First-principles data

We ran r²SCAN on N on the O site paired with an interstitial H atom (N_O–H_i) in cubic scandium oxide (Ia-3) (charge 0, C1 symmetry, atom: the defect's H, with 1 N and 3 Sc as neighbours) and found that its H···O distance to the nearest acceptor that the N–H bond points toward is 1.93 Å, its N···O distance to the nearest acceptor that the N–H bond points toward is 2.76 Å and its angle at H between the donor N and the nearest acceptor (O) that the N-H group faces is 136 degrees.
When cubic Laves phase SrPd2 (Fd-3m) (r2SCAN structure) is calculated with r²SCAN+SOC, the average carrier speed at the Fermi level is 5.22 ×10⁵ m/s.